Simulation summary

Compound & Symmetry & Case & Theory & Result & experimental value \\
\hline
chalcopyrite CuGaTe2 & I-42d & As substituting for Ga, 25% As & SCAN+rVV10 & calculated widest gap near the Fermi level 0.247 eV; calculated gap between filled and empty levels 0.247 eV & undoped CuGaTe2 (chalcopyrite, I-42d): band gap 1.24 eV \\
Zr$_{4}$PtGa & P4/mcc & - & AM05 & density of states within about 0.4 eV of the Fermi level 1.242 states/eV per atom & - \\
Pd$_{3}$NiSe$_{8}$ & C2/m & - & LDA & density of states within about 0.4 eV of the Fermi level 0.437 states/eV per atom & - \\
Cs$_{3}$Au$_{2}$I & P4/mmm & Zn$_{\mathrm{Au}}$, doped with 25% zinc & r2SCAN & lattice constant a 4.592 Å; lattice constant c 12.72 Å; mean distance from the doped site to its 14 nearest neighbours 4.092 Å; change in volume per atom 4.865 % & - \\